{"compound": "N diffusion along the Σ5 (001) twist grain boundary in bcc Mo", "method": "PBEsol", "remark": "the same calculation in r2SCAN missed its lab check", "migration barrier of the interstitial N (along [310]) [eV]": 1.71, "migration barrier of the interstitial N (along [-130]) [eV]": 1.71}